Simulation summary

At the r2SCAN+rVV10 level, the etch step (*GeH)(*Si)2Si(OH) + HF(g) + HF(g) → (*GeH)(*Si)SiF(OH) + *SiH + HF(g) (HF breaking the Si-Si back bond, with a second HF as the proton's relay) on Si0.5Ge0.5(100), with OH on each dimer's Si and H on its Ge, on alternate sides of the row (at the Si that starts bonded to O at 1.66, Si at 2.35, Si at 2.36 and Ge at 2.47 Å, whose 2.35 Å bond breaks, 1.22 nm² cell) (remark: one random arrangement of the alloy) shows a change in outward dipole moment per cell after the reaction step and removal of any gaseous product, relative to the surface before the step of -0.15 e Å.
At the r2SCAN+rVV10 level, the etch step (*O)2SiF2 + HCl(g) → (*O)SiClF2 + *OH (HCl breaking the Si-O back bond; once the site has reacted with 1 HF) on amorphous SiO2 with 4.1 F per nm² (at the Si that starts bonded to F at 1.56, F at 1.57, O at 1.60 and O at 1.60 Å, whose 1.60 Å bond breaks, 1.45 nm² cell) (remark: one patch of a glass that a learned potential made; one site of one small amorphous model; the surface is metastable, as it has a lower form) shows an outward dipole moment of the cell at the TS relative to the unreacted surface of -0.24 e Å and a Δμ⊥ per cell (initial surface → adsorbed products, outward positive) of -0.05 e Å.
According to r2SCAN+rVV10, the etch step HF(g) → F (on 1 Al) + H (on 1 O), with the surface's O-Al and O-Al parted (HF splitting its H-F bond, starting over Al and O) on amorphous Al2O3 with 7.2 F per nm² (1.11 nm² cell) (remark: one patch of a glass that a learned potential made; the surface is metastable, as it has a lower form) has a Δμ⊥ per cell (initial surface → adsorbed products, outward positive) of -0.14 e Å.
At the r2SCAN+rVV10 level, the etch step ClF(g) → Cl (on the site's neighbour Si and a further Si) + F (on the site's own Si), with the surface's Si-Si parted, and Si-Cl formed (the first reaction of ClF near the Si-Si dimer bond of (*Si)2(*SiCl)SiCl) on (2×1)-reconstructed Si(100) surface with each dimer atom capped by a single Cl (supercell cross-section 1.18 nm²) (remark: a ligand bridges two atoms, which the equation doesn't show) shows a Δμ⊥ per cell (initial surface → adsorbed products, outward positive) of -0.05 e Å.